1. MgCp2 adsorbed on α-cristobalite SiO2(101) with 4.9 single silanols per nm², adsorbed without dissociation, 0.61/nm²: r2SCAN+rVV10 (remark: partly dissociated, with a bond stretched by over 18%) shortest Mg(adsorbate)-O(surface) bond length 2.04 angstrom, largest Δd(Mg-C) on adsorption 1.007 angstrom, maximum adsorption-induced C–C bond length change 0.014 angstrom
2. MgCp2 adsorbed on hydroxylated α-Al2O3(0001), with 15.3 bridging OH per nm², adsorbed without dissociation, 0.73/nm²: r2SCAN+rVV10 (remark: partly dissociated, with a bond stretched by over 18%) shortest Mg(adsorbate)-O(surface) bond length 2.09 angstrom, largest Δd(Mg-C) on adsorption 2.129 angstrom, maximum adsorption-induced C–C bond length change -0.025 angstrom